Ga4LaTi2 (No. 139); r²SCAN; net spin moment: 0.0 Bohr magnetons per atom
CuF7V (No. 11); r²SCAN+U; net spin moment: 0.0 Bohr magnetons per atom
Mn3PdRh2Te3 (No. 44); r²SCAN; net spin moment: 1.5 Bohr magnetons per atom
HMoO3 (No. 36); rev-vdW-DF2; net spin moment: 0.0 Bohr magnetons per atom
BePV2 (No. 11); r²SCAN; net spin moment: 0.0 Bohr magnetons per atom
CuMn4Ni3Sb4 (No. 215); r²SCAN; net spin moment: 1.4 Bohr magnetons per atom
Cl5K3Ni (No. 193); r²SCAN+U (remark: the magnetic order is undecided); net spin moment: 0.2 Bohr magnetons per atom
KNiO4Sn (No. 12); r²SCAN; net spin moment: 0.0 Bohr magnetons per atom
La2ScAlO6 (Fm-3m); PBE; net spin moment: 0.0 Bohr magnetons per atom
FeMgO2 (No. 141); PBE+U; net spin moment: 0.0 Bohr magnetons per atom
FeGe3Nd (No. 107); r²SCAN (remark: 4f moments left out); net spin moment: 0.2 Bohr magnetons per atom
Ag4Cu2O8Pb (No. 139); r²SCAN; net spin moment: 0.0 Bohr magnetons per atom
Al4TiZr (No. 186); r²SCAN; net spin moment: 0.0 Bohr magnetons per atom
IrLi (No. 187); r²SCAN; net spin moment: 0.0 Bohr magnetons per atom
Ni3Te2S2 (R-3m); r²SCAN; net spin moment: 0.0 Bohr magnetons per atom
LaSb2 (No. 129); r²SCAN; net spin moment: 0.0 Bohr magnetons per atom
BaMoO6Ra2 (No. 12); r²SCAN; net spin moment: 0.0 Bohr magnetons per atom
Cl8Sc5 (No. 12); r²SCAN; net spin moment: 0.0 Bohr magnetons per atom
AsIn3Se4Zn (No. 1); r²SCAN; net spin moment: 0.0 Bohr magnetons per atom
Zr2Pd2GaSb (R3m); r²SCAN; net spin moment: 0.0 Bohr magnetons per atom
Al2S4Zn (No. 121); r²SCAN; net spin moment: 0.0 Bohr magnetons per atom
Cl7Mg2Sc (No. 12); r²SCAN+rVV10; net spin moment: 0.0 Bohr magnetons per atom
Ba2MnTeO6 (Fm-3m); HSE06; net spin moment: 0.0 Bohr magnetons per atom
PRhTi (No. 62); r²SCAN; net spin moment: 0.0 Bohr magnetons per atom